[r2SCAN] amorphous In-Zn oxide (In:Zn = 2:1), O atom (bonded to 2 In and 2 Zn; to 3 In without the defect; 3.12 Å from the defect) at an O vacancy (charge +2; the missing O was bonded to 2 In and 1 Zn; nearest metals In at 2.4 Å, Zn at 2.6 Å, In at 2.8 Å, In at 3.0 Å and In at 3.1 Å) (remark: not checked against measurements; a learned potential made the glass; without the cell's charged background, about 0.2 eV higher per unit of positive charge; with the core hole its sign may differ): initial-state contribution to the O 1s binding energy shift from the average over O atoms in the defect-free film = -0.22 eV, O 1s binding energy shift without final-state effects, relative to the same atom in the absence of the defect = 0.11 eV
[r2SCAN] amorphous Ga-Zn-O with Ga:Zn = 5:1, O atom (bonded to 2 Ga and 1 Zn; 2.62 Å from the defect) at interstitial H (charge +1; as a hydroxyl; nearest metals Ga at 2.3 Å, Ga at 2.4 Å, Ga at 2.6 Å, Zn at 2.6 Å and Ga at 3.1 Å) (remark: not checked against measurements; a learned potential made the glass; without the cell's charged background, about 0.2 eV higher per unit of positive charge; with the core hole its sign may differ): initial-state contribution to the O 1s binding energy shift from the average over O atoms in the defect-free film = -0.08 eV, O 1s binding energy shift without final-state effects, relative to the same atom in the absence of the defect = 0.08 eV
[r2SCAN] amorphous Ga-Zn-O with Ga:Zn = 2:1, O atom (bonded to 3 Ga; 2.76 Å from the defect) at an O vacancy holding two H (charge +2; as one H on metal and a hydroxyl; the missing O was bonded to 2 Ga and 2 Zn; nearest metals Ga at 1.7 Å, Ga at 2.3 Å, Zn at 2.4 Å, Zn at 2.5 Å and Ga at 3.5 Å) (remark: not checked against measurements; a learned potential made the glass; without the cell's charged background, about 0.2 eV higher per unit of positive charge; with the core hole its sign may differ): initial-state contribution to the O 1s binding energy shift from the average over O atoms in the defect-free film = 0.95 eV, O 1s binding energy shift without final-state effects, relative to the same atom in the absence of the defect = -0.13 eV
[r2SCAN] amorphous In-Ga-O with In:Ga = 1:2, O atom (bonded to 1 In and 2 Ga; 3.99 Å from the defect) at an O vacancy holding one H (charge +1; as H on metal; the missing O was bonded to 2 In and 2 Ga; nearest metals Ga at 1.9 Å, In at 2.1 Å, In at 2.3 Å, Ga at 2.5 Å and Ga at 3.7 Å) (remark: not checked against measurements; a learned potential made the glass; the structure isn't a minimum in HSE06; without the cell's charged background, about 0.2 eV higher per unit of positive charge; with the core hole its sign may differ): initial-state contribution to the O 1s binding energy shift from the average over O atoms in the defect-free film = 0.82 eV, O 1s binding energy shift without final-state effects, relative to the same atom in the absence of the defect = 0.01 eV
[r2SCAN] Ga2O3 in the amorphous phase, O atom (bonded to 3 Ga; 2.64 Å from the defect) at an O vacancy holding one H (charge +1; as H on metal; the missing O was bonded to 3 Ga; nearest metals Ga at 1.9 Å, Ga at 2.0 Å, Ga at 2.4 Å, Ga at 2.8 Å and Ga at 3.6 Å) (remark: not checked against measurements; a learned potential made the glass; without the cell's charged background, about 0.2 eV higher per unit of positive charge; with the core hole its sign may differ): initial-state contribution to the O 1s binding energy shift from the average over O atoms in the defect-free film = 0.60 eV, O 1s binding energy shift without final-state effects, relative to the same atom in the absence of the defect = 0.01 eV
[r2SCAN] non-crystalline In–Ga–Zn oxide with [In]:[Ga]:[Zn] = 1:4:1, O atom (bonded to 1 In, 1 Ga and 1 Zn; 3.39 Å from the defect) at an O vacancy (charge +2; the missing O was bonded to 3 Ga; nearest metals Ga at 1.7 Å, Ga at 2.3 Å, Ga at 2.3 Å, Ga at 3.4 Å and Ga at 3.6 Å) (remark: not checked against measurements; a learned potential made the glass; without the cell's charged background, about 0.2 eV higher per unit of positive charge; with the core hole its sign may differ): initial-state contribution to the O 1s binding energy shift from the average over O atoms in the defect-free film = -0.24 eV, O 1s binding energy shift without final-state effects, relative to the same atom in the absence of the defect = 0.03 eV
[r2SCAN] amorphous InGaZnO4 quenched at 3 K/ps, O atom (bonded to 2 Ga and 1 Zn; 3.54 Å from the defect) at an O vacancy (charge +2; the missing O was bonded to 2 In and 2 Zn; nearest metals Zn at 2.1 Å, In at 2.2 Å, In at 2.3 Å, Zn at 2.5 Å and Ga at 2.7 Å) (remark: not checked against measurements; a learned potential made the glass; includes a lasting rearrangement of the glass; without the cell's charged background, about 0.2 eV higher per unit of positive charge; with the core hole its sign may differ): initial-state contribution to the O 1s binding energy shift from the average over O atoms in the defect-free film = 0.30 eV, O 1s binding energy shift without final-state effects, relative to the same atom in the absence of the defect = 0.21 eV
[r2SCAN] amorphous In-Ga-O with In:Ga = 1:5, O atom (bonded to 2 In and 1 Ga; 3.84 Å from the defect) at interstitial H (charge -1; as H on metal; nearest metals In at 1.8 Å, Ga at 2.5 Å, Ga at 2.7 Å, Ga at 2.9 Å and Ga at 3.0 Å) (remark: not checked against measurements; a learned potential made the glass; usually not the lowest form at this charge; without the cell's charged background, about 0.2 eV higher per unit of positive charge; with the core hole its sign may differ): initial-state contribution to the O 1s binding energy shift from the average over O atoms in the defect-free film = -0.58 eV, O 1s binding energy shift without final-state effects, relative to the same atom in the absence of the defect = -0.28 eV
[r2SCAN] amorphous In-Ga-Zn oxide (In:Ga:Zn = 2:3:1), O atom (bonded to 1 In, 1 Ga and 1 Zn; 2.73 Å from the defect) at an O vacancy (charge +2; the missing O was bonded to 2 In and 1 Ga; nearest metals In at 1.7 Å, Ga at 2.1 Å, In at 2.5 Å, Ga at 2.8 Å and Zn at 3.0 Å) (remark: not checked against measurements; a learned potential made the glass; includes a lasting rearrangement of the glass; without the cell's charged background, about 0.2 eV higher per unit of positive charge; with the core hole its sign may differ): initial-state contribution to the O 1s binding energy shift from the average over O atoms in the defect-free film = 0.03 eV, O 1s binding energy shift without final-state effects, relative to the same atom in the absence of the defect = 0.38 eV
[r2SCAN] amorphous Ga-Zn-O with Ga:Zn = 1:2, O atom (bonded to 1 Ga and 2 Zn; 3.93 Å from the defect) at interstitial H (charge +1; as a hydroxyl; nearest metals Ga at 2.4 Å, Zn at 2.5 Å, Zn at 2.5 Å, Zn at 2.7 Å and Zn at 2.7 Å) (remark: not checked against measurements; a learned potential made the glass; includes a lasting rearrangement of the glass; without the cell's charged background, about 0.2 eV higher per unit of positive charge; with the core hole its sign may differ): initial-state contribution to the O 1s binding energy shift from the average over O atoms in the defect-free film = -0.08 eV, O 1s binding energy shift without final-state effects, relative to the same atom in the absence of the defect = -0.04 eV
[r2SCAN] non-crystalline In–Ga–Zn oxide with [In]:[Ga]:[Zn] = 5:1:6, O atom (bonded to 2 In and 2 Zn; 2.85 Å from the defect) at interstitial H (charge -1; as H on metal; nearest metals In at 1.8 Å, Ga at 2.2 Å, Zn at 2.6 Å, Zn at 2.7 Å and Ga at 2.9 Å) (remark: not checked against measurements; a learned potential made the glass; usually not the lowest form at this charge; without the cell's charged background, about 0.2 eV higher per unit of positive charge; with the core hole its sign may differ): initial-state contribution to the O 1s binding energy shift from the average over O atoms in the defect-free film = 0.20 eV, O 1s binding energy shift without final-state effects, relative to the same atom in the absence of the defect = -0.02 eV
[r2SCAN] amorphous In-Zn-O with In:Zn = 1:2, O atom (bonded to 1 In and 3 Zn; 3.66 Å from the defect) at interstitial H (charge -1; as H on metal; nearest metals Zn at 1.6 Å, In at 2.2 Å, Zn at 2.4 Å, Zn at 3.1 Å and In at 3.3 Å) (remark: not checked against measurements; a learned potential made the glass; usually not the lowest form at this charge; without the cell's charged background, about 0.2 eV higher per unit of positive charge; with the core hole its sign may differ): initial-state contribution to the O 1s binding energy shift from the average over O atoms in the defect-free film = -0.12 eV, O 1s binding energy shift without final-state effects, relative to the same atom in the absence of the defect = -0.13 eV
[r2SCAN] non-crystalline In–Ga–Zn oxide with [In]:[Ga]:[Zn] = 1:3:2, O atom (bonded to 2 Ga and 1 Zn; 3.91 Å from the defect) at interstitial H (charge -1; as H on metal; nearest metals Ga at 1.6 Å, Zn at 1.8 Å, Ga at 3.1 Å, In at 3.2 Å and Ga at 3.3 Å) (remark: not checked against measurements; a learned potential made the glass; usually not the lowest form at this charge; without the cell's charged background, about 0.2 eV higher per unit of positive charge; with the core hole its sign may differ): initial-state contribution to the O 1s binding energy shift from the average over O atoms in the defect-free film = 0.26 eV, O 1s binding energy shift without final-state effects, relative to the same atom in the absence of the defect = 0.05 eV
[r2SCAN] amorphous Ga-Zn-O with Ga:Zn = 1:5, O atom (bonded to 4 Zn; 3.06 Å from the defect) at interstitial H (charge -1; as a hydroxyl; nearest metals Zn at 2.4 Å, Zn at 2.5 Å, Zn at 2.5 Å, Zn at 2.6 Å and Ga at 2.8 Å) (remark: not checked against measurements; a learned potential made the glass; metals trap two of the electrons, and in HSE06 such forms are almost never as stable as charge +1; includes a lasting rearrangement of the glass; without the cell's charged background, about 0.2 eV higher per unit of positive charge; with the core hole its sign may differ): initial-state contribution to the O 1s binding energy shift from the average over O atoms in the defect-free film = 0.16 eV, O 1s binding energy shift without final-state effects, relative to the same atom in the absence of the defect = 0.28 eV
[r2SCAN] non-crystalline In–Ga–Zn oxide with [In]:[Ga]:[Zn] = 2:1:2, O atom (bonded to 1 In, 1 Ga and 2 Zn; to 1 In and 2 Zn without the defect; 3.21 Å from the defect) at interstitial H (charge +1; as a hydroxyl; nearest metals Zn at 2.4 Å, Zn at 2.5 Å, Zn at 2.5 Å, In at 2.6 Å and In at 3.0 Å) (remark: not checked against measurements; a learned potential made the glass; includes a lasting rearrangement of the glass; without the cell's charged background, about 0.2 eV higher per unit of positive charge; with the core hole its sign may differ): initial-state contribution to the O 1s binding energy shift from the average over O atoms in the defect-free film = -0.28 eV, O 1s binding energy shift without final-state effects, relative to the same atom in the absence of the defect = 0.50 eV
[r2SCAN] amorphous In-Zn-O with In:Zn = 1:3, O atom (bonded to 4 Zn; 3.26 Å from the defect) (the higher in shift of 2 such) at an O vacancy with one H 3.5 Å away (charge -1; as H on metal; the missing O was bonded to 1 In and 3 Zn; the metals nearest to the vacant site are Zn at 1.5 Å, Zn at 2.0 Å, Zn at 2.1 Å, In at 2.1 Å and In at 3.5 Å) (remark: not checked against measurements; a learned potential made the glass; it may ionize in a larger cell; metals trap two of the electrons, and in HSE06 such forms are almost never as stable as charge +1; without the cell's charged background, about 0.2 eV higher per unit of positive charge; with the core hole its sign may differ): initial-state contribution to the O 1s binding energy shift from the average over O atoms in the defect-free film = 0.43 eV, O 1s binding energy shift without final-state effects, relative to the same atom in the absence of the defect = -0.06 eV